InAlP2 (P-4m2) with C on 12.5% of the In sites (1.4×10²¹ cm⁻³), ordered alloy, periodic array of neutral dopants, at the undoped r2SCAN lattice, site symmetry m, no spin-orbit coupling; LAK on r2SCAN geometries (remark: not checked against measurements; another form is close in energy, and other methods may prefer it); shift on doping of the fourth-lowest level into which the valence band edge splits (majority spin) 0.452 eV; spectral weight of the fourth-lowest level into which the valence band edge splits (majority spin) 21 %